Within r²SCAN, vacancy-mediated Zr diffusion in RuAl (space group Pm-3m, cubic) (on Al's site, paired with a vacancy of Al) (remark: a structure wasn't relaxed in its final electronic state) is found to have a q_Bader(Zr) at the transition state of 1.58 e, a magnetic moment of Zr at the transition state of 0 μ_B, a relaxation volume at the saddle point of 9.7 Å3, a d_min(Zr-Ru) at the TS of 2.65 Å and a d_min(Zr-Al) at the TS of 3.00 Å.
The reaction O-H* + GaMe3 → O-GaMe2* + CH4 (first ligand exchange) on hydroxylated monoclinic HfO2(-111), with 2.3 terminal OH, 2.3 bridging OH and 2.3 H2O per nm² (1.31 nm² cell) was studied in ωB97M-V//r²SCAN+rVV10 (remark: r2SCAN+rVV10 missed its lab check on barriers; other bonds change too), where its Ea from the adsorbed state equals 0.85 eV and its overall barrier height, largest energy difference between any state and a later, higher one, counting desorption equals 0.85 eV.